DFT results

NaYb(CO3)F2 [Pnma] by r2SCAN -> electric field gradient Vzz at F 2.49 ×10²¹ V/m², η of the EFG at F 0.81
CsRbUSe3 [C2/c] by r2SCAN+rVV10 -> electric field gradient Vzz at Cs -3.76 ×10²¹ V/m², η of the EFG at Cs 0.21, Cs quadrupolar coupling constant CQ (absolute value) 0.312 MHz, highest pure quadrupole resonance frequency of cesium 0.066 MHz, electric field gradient Vzz at Rb 3.97 ×10²¹ V/m², η of the EFG at Rb 0.68
Sc4Te4Se [C2/m] by r2SCAN+rVV10 -> electric field gradient Vzz at Se -1.56 ×10²¹ V/m², η of the EFG at Se 0.63
Rh2InTe [P21/c] by r2SCAN -> Fermi-level density of states 0.30 per eV per atom
hohmannite (Fe2O(SO4)2·8H2O) [P-1] by r2SCAN+U+rVV10 -> asymptotic Curie temperature -518 K
ZrRuRhZn [Pmmm] by r2SCAN -> volume-specific absorption cross-section σ_abs/V of a small sphere in H₂O (400–700 nm) 8.6 μm²/μm³, volume-specific absorption cross-section σ_abs/V of a small sphere in H₂O (700–1350 nm) 6.5 μm²/μm³
KOH [P21/c] by r2SCAN -> modulus of rigidity 10.7 GPa, modulus of elasticity 28.5 GPa, lateral contraction ratio ν 0.34, density ρ 2.29 g/cm³, K 28.9 GPa, universal anisotropy factor AU 10; vs observed: KOH (P21/m): density 2.1 g/cm³ (specific gravity)
Cs2Cu2ZrSe4 [C222] by r2SCAN+rVV10 shifted to the HSE06 gap -> static refractive index n(0) 2.34, high-frequency dielectric constant 5.49, real refractive index (589 nm) 2.50, zero-frequency electronic birefringence Δn(0) 0.141, Δn at 589 nm 0.184, Vd 10
KRaLaWO6 [F-43m] by r2SCAN -> effective mass of electrons 0.70 mₑ
Rb3CaF6 [P-1] by r2SCAN -> effective mass of electrons 13.00 mₑ
Sr2MgAsP [Cmc21] by r2SCAN+rVV10 -> mean Bader basin volume V_Bader of Sr 20.8 Å³, mean Bader basin volume V_Bader of Mg 7.1 Å³, mean Bader basin volume V_Bader of As 43.4 Å³, mean Bader basin volume V_Bader of P 46.0 Å³
C13H12S2 [P21212] by r2SCAN+rVV10 -> average volume per atom 10 A^3/atom
Rb2Pb(OH)6 [R-3] by r2SCAN -> electron occupation of the 4p subshell per rubidium atom 6.0, mean energy of the filled rubidium 4p states measured from the valence band edge -8.27 eV, electron occupation of the 6s subshell per lead atom 1.0, mean energy of the filled lead 6s states measured from the valence band edge -6.82 eV, electron occupation of the 6p subshell per lead atom 1.0, mean energy of the filled lead 6p states measured from the valence band edge -3.26 eV
YRu2GeP [I4mm] by r2SCAN -> worst-axis ρ0λ 20.6 ×10⁻¹⁶ Ω m²
LaNiPdSi2 [I-4m2] by r2SCAN -> average volume per atom 17 A^3/atom
Ba5Pu3O12 [P-62m] by r2SCAN -> formation energy -3.2 eV/atom